Simulation summary

* wurtzite BeO, +1.5% biaxial strain in the (11-20) plane, other dimensions held: DFT-PBEsol ΔE vs. the undeformed cell 4.498 meV/atom, avg. in-plane stress (+ = tension) 7.807 GPa
* Ag2CuSn intermetallic (Amm2): DFT-r2SCAN (remark: doubtful) mean Fermi velocity ⟨vF⟩ 10.78 10⁵ m/s
* As1 Ge1 Li1 (R-3m): MACE-MPA-0 (machine-learned potential) (remark: doubtful: it includes the strain energy of another functional's geometry) enthalpy of formation -0.23 eV per atom
* calcium lanthanum silver arsenide CaLaAg2As2 (P-3m1): PET-OMat-S (machine-learned potential) bulk modulus B 58 GPa
* Al1 B2 In1 P1 Sb3 (Pmm2): BLYP (remark: doubtful: it includes the strain energy of another functional's geometry) enthalpy of formation 0.21 eV per atom
* thallium gallium sulfide TlGaS2 (I4/mcm): PET-OMAD-S (machine-learned potential) (remark: without LO-TO splitting) top zone-centre optical mode 378 cm-1
* NiAg2Sn2 intermetallic (P-6m2): DFT-HSE06 bulk modulus B 91 GPa
* hafnium ruthenium silicide HfRu2Si (Fm-3m): HSEsol calculated electronic band gap 0.84 eV